First-principles data

r²SCAN gives LuHfAu4 in P4/mmm a bulk modulus K of 147 GPa.
r²SCAN+rVV10 gives Cs6BeBi2Te in R-3m a magnetization M of 0.00 μB/atom.
r²SCAN gives the (0001) Hf3CN surface in R3m a specific surface energy of 2.26 J m-2.
r²SCAN+U+rVV10 gives MnTi3Cl8 in P-3m1 a largest atom-resolved magnetic moment of 4.50 Bohr magnetons, a volume magnetization μ_0M of 0.08 T and an energetic preference for ferromagnetism over the lowest-lying alternative ordering of -14 meV per magnetic atom.
r²SCAN+U gives Cu2NiTiO4 in P2/c a bulk modulus K of 154 GPa.
r²SCAN predicts that Cu2BN in R3m has a mean atomic volume of 11.7 Å3/atom.
r²SCAN gives Ta3Be2GaC in P3m1 a formation energy of -0.16 eV atom⁻¹.
r²SCAN predicts that Ti3CdN in Pm-3m has a magnetization M of 0.00 μB/atom.
r²SCAN+rVV10 gives the (211) surface of perovskite-type YRh3B in Pm-3m a specific surface energy of 2.69 J m-2.
r²SCAN predicts that KCaH3 in Pnma has a formation energy of -0.49 eV atom⁻¹.
r²SCAN, from the Fermi surface gives BiTe2 in P-3m1 a mean free-carrier plasma frequency ω_pl of 7.39 eV.
r²SCAN predicts that Ta16CuGa7C4 in R3m has a magnetization M of 0.00 μB/atom.
r²SCAN predicts that Co3Zn in Pm-3m has a G of 64 GPa and a Young modulus of 171 GPa.
r²SCAN gives BaCa2 in I4/mmm a formation energy of 0.03 eV atom⁻¹.
r²SCAN predicts that Ag5TlSe in P4/nmm has a r2SCAN square-wire resistivity ρ (w = 8 nm, T = 300 K) of 28.2 μΩ·cm.
r²SCAN gives RaThAuHgPb2 in P3m1 a formation energy of -0.57 eV atom⁻¹.